| formula | space group | system | functional | result |
|---|---|---|---|---|
| FeGe | C2/m | (010) surface | r²SCAN | workfunction 4.80 eV |
| Cd₂SrAs₂ | No. 164 | - | HSE | K_HSE06 51.6 GPa; modulus of rigidity from HSE06 32 GPa; modulus of elasticity (HSE06) 81 GPa |